At the DFT (r2SCAN) level, Ti5Cr [Cmmm] (remark: metallic, and in good metals electrons carry most of the heat) shows a K/μ of 2.63, a longitudinal speed of sound of 5.78 km/s, a transverse sound velocity of 2.90 km/s, a mean sound speed of 3.25 km/s, a Debye temperature θ_D of 377 K and a theoretical minimum κ_L of 0.97 W/(m K).
At the DFT (r2SCAN) level, TiCrAg [P4/nmm] shows a volume-normalized absorption cross section of a small nanosphere in water (400–700 nm) of 14 μm²/μm³ and a volume-normalized absorption cross section of a small nanosphere in water (700–1350 nm) of 3.8 μm²/μm³.
At the hybrid DFT (HSE06) level, Pr6Si4S17 [P-1] (remark: 4f levels left out) shows a calculated band gap of 3.5 eV.
According to DFT (r2SCAN), TiFeRhSn [F-43m] has a reflectance (λ = 450 nm) of 53 %, a reflectance (λ = 550 nm) of 50 %, a reflectance (λ = 633 nm) of 45 % and a reflectance (λ = 650 nm) of 46 %.
At the DFT (r2SCAN) level, ScPt9In2 [P4/mmm] shows an interband ε_2 averaged over 800–2500 nm of 37.
At the DFT (r2SCAN) level, Mn3GaC [Pm-3m] shows an unscreened plasma energy of the conduction electrons of 2.28 eV, a lowest plasmon energy of 16.12 eV, an α_s (opaque sample) of 48 %, a visible light transmittance of a 10 nm film of 25 % and an interband ε_2 averaged over 800–2500 nm of 27.
According to r2SCAN+U shifted to the HSE06 gap, Sr2Fe(BO3)2 [C2/m] has an E_onset (direct absorption, α = 1/μm) of 5.17 eV, a calculated offset of the absorption onset above the band gap of 1.48 eV, an E_onset (direct absorption, α = 10/μm) of 6.02 eV, a direct optical absorption coefficient α at λ = 589 nm of 0.00 per μm and an ideal solar cell efficiency for a 0.5 μm thick absorber with direct absorption only of 0.0 %.
According to DFT (r2SCAN), SrCuZnGa [R3m] has an orbital-resolved DOS at E_F for Sr 4d (eV⁻¹ per Sr atom) of 0.90, an orbital-resolved DOS at E_F for Cu 3d (eV⁻¹ per Cu atom) of 0.098, an orbital-resolved DOS at E_F for Zn 3d (eV⁻¹ per Zn atom) of 0.013, an orbital-resolved DOS at E_F for Ga 4s (eV⁻¹ per Ga atom) of 0.026 and an orbital-resolved DOS at E_F for Ga 4p (eV⁻¹ per Ga atom) of 0.56.
At the DFT (r2SCAN) level, Sr4Ca3Mg [P4/mmm] shows an electronic density of states at the Fermi level N(E_F) of 1.19 per eV per atom.
At the DFT (r2SCAN) level, Sc6Ge2SeS3 [C2/m] shows a calculated band gap of 0.0 eV.
At the GW (G0W0@r2SCAN) level, Ag2SnTeS2 [Imm2] shows a QP weight at the VBM of 0.73 and a quasiparticle residue at the bottom of the conduction band of 0.77.
At the r2SCAN shifted to the HSE06 gap + spin-orbit coupling level, La2H4Po [R-3m] shows a calculated offset of the absorption onset above the band gap of 0.28 eV, an E_onset (direct absorption, α = 10/μm) of 2.42 eV, a direct optical absorption coefficient α at λ = 589 nm of 5.0 per μm and an ideal solar cell efficiency for a 0.5 μm thick absorber with direct absorption only of 20.6 %.
At the r2SCAN+U level, Cs2Mn(SO4)F3 [P21/c] shows a minimum S–O interatomic distance of 1.46 angstrom, a minimum Mn–F interatomic distance of 1.83 angstrom and a minimum Cs–F interatomic distance of 2.97 angstrom.
At the DFT (r2SCAN) level, LaY2Ag [P4mm] shows a ρλ figure of merit along the worst transport axis of 127 ×10⁻¹⁶ Ω m².
According to hybrid DFT (HSE06), C12H14CuN4O5 [C2] has a calculated band gap of 3.4 eV.
According to r2SCAN+U, AgCuCrF6 [C2/c] has a ΔH_f of -2.2 eV per atom.
At the r2SCAN shifted to the HSE06 gap level, gallium borate [Pnma] shows a n (E ∥ a, λ = 589 nm) of 1.78, an index of refraction for b-polarized light (589 nm) of 1.81 and a refractive index n_c at 589 nm of 1.81.
According to r2SCAN+U+rVV10, RbNiCrCl6 [P312] has a μ_0M_s of 0.048 T.
According to DFT (r2SCAN), YbRu3B2 [P6/mmm] (remark: metallic, and in good metals electrons carry most of the heat) has a K/μ of 2.29, a longitudinal speed of sound of 5.83 km/s, a transverse sound velocity of 3.06 km/s, a mean sound speed of 3.42 km/s, a Debye temperature θ_D of 434 K and a theoretical minimum κ_L of 1.2 W/(m K).
According to r2SCAN+rVV10, PdSiSeS2 [C2/m] has an elastic modulus c44 of 18.7 GPa, an elastic modulus c55 of 3.7 GPa, an elastic modulus c66 of 6.7 GPa, an elastic modulus c15 of 0.3 GPa, an elastic modulus c25 of -0.3 GPa and an elastic modulus c35 of -0.3 GPa.
According to r2SCAN+rVV10 shifted to the HSE06 gap, TlPb2InCl8 [P2/m] has a refractive index at 589 nm at 38° to the c axis of 2.00, an index of refraction at 589 nm along a principal axis tilted 39° from a of 2.04 and an index of refraction for b-polarized light (589 nm) of 2.05.
At the r2SCAN+rVV10 level, C6H4Br2S [P2_1/c] shows an electric field gradient (EFG) V_zz at sulfur nuclei of 16.4 ×10²¹ V/m², an EFG asymmetry parameter η at the S site of 0.48, a S NQCC (absolute value) of 27.6 MHz and a position of the highest-frequency peak in the sulfur NQR spectrum of 14.3 MHz.
According to r2SCAN+U+rVV10, K2CuVCl6 [C2] has a Cu local moment of -0.08 μ_B and a V local moment of 1.81 μ_B.
According to r2SCAN+rVV10 shifted to the HSE06 gap, C24H38Cu4I6N4O4 [P-1] has a calculated offset of the absorption onset above the band gap of 0.25 eV, an E_onset (direct absorption, α = 10/μm) of 4.54 eV, a direct optical absorption coefficient α at λ = 589 nm of 0.00 per μm and an ideal solar cell efficiency for a 0.5 μm thick absorber with direct absorption only of 6.1 %.